DFT results

| Formula | Space group | Functional | Interband imaginary permittivity ε″ at 0.5 eV | Interband imaginary permittivity ε″ at 0.75 eV | Interband imaginary permittivity ε″ at 1 eV | Interband imaginary permittivity ε″ at 1.25 eV | Interband imaginary permittivity ε″ at 1.5 eV | Interband imaginary permittivity ε″ at 2 eV |
|---|---|---|---|---|---|---|---|---|
| cubic intermetallic HfVCr4 | F-43m, no. 216 | DFT-r2SCAN | 20 | 24 | 34 | 40 | 49 | 52 |